With HSE, we obtain for β-CrAsO4 a calculated bandgap energy of 4.31 eV.

With HSE, we obtain for Li3SbS4 [Pmn21] a calculated bandgap energy of 3.42 eV.

Calculations on pyrochlore Lu2Sn2O7 with r2SCANh yield a calculated bandgap energy of 4.38 eV.

With HSE, we obtain for KLiTe [P4/nmm] a calculated bandgap energy of 3.37 eV.